Simulation summary

As<sub>2</sub>Se<sub>3</sub> [C2/m] by r²SCAN+rVV10 => magnetic moment 0.00 μB per atom
MgHfVN<sub>3</sub> [P2<sub>1</sub>/m] by DFT-r2SCAN => magnetic moment 0.00 μB per atom
Ba<sub>4</sub>CoFeN<sub>4</sub> [Cm] by DFT-r2SCAN (remark: the magnetic order is undecided) => magnetic moment 0.00 μB per atom
ScHgIn [P6<sub>3</sub>/mmc] by DFT-r2SCAN (remark: the magnetic order is undecided) => magnetic moment 0.00 μB per atom
TeF<sub>2</sub> [Pnn2] by r²SCAN+rVV10 => magnetic moment 0.00 μB per atom
NaBaTi4VTcO14 [R3] by r²SCAN+U => magnetic moment 0.00 μB per atom
FeGaGe<sub>2</sub> [P4/nmm] by DFT-r2SCAN => magnetic moment 0.00 μB per atom
CaAgCuCl<sub>4</sub> [P4<sub>2</sub>/mnm] by DFT-r2SCAN => magnetic moment 0.00 μB per atom
Sr<sub>6</sub>C [P-31m] by DFT-r2SCAN => magnetic moment 0.00 μB per atom
GeV<sub>4</sub>O<sub>8</sub> [F-43m] by DFT-r2SCAN (remark: the magnetic order is undecided) => magnetic moment 0.00 μB per atom
LaSc2Ge3 [P21/c] by DFT-r2SCAN (remark: the magnetic order is undecided) => magnetic moment 0.06 μB per atom
La<sub>2</sub>Ru<sub>3</sub>Ge [R-3m] by DFT-PBEsol => magnetic moment 0.00 μB per atom
CaYFe<sub>4</sub>Si<sub>4</sub> [P4/mmm] by DFT-r2SCAN => magnetic moment 0.93 μB per atom
La4Ni5Ru [C2/m] by DFT-r2SCAN => magnetic moment 0.00 μB per atom
rock-salt YAs [Fm-3m] by DFT-r2SCAN => magnetic moment 0.00 μB per atom
Ca<sub>2</sub>MnO<sub>4</sub> [I4<sub>1</sub>/acd] by r²SCAN+U => magnetic moment 0.00 μB per atom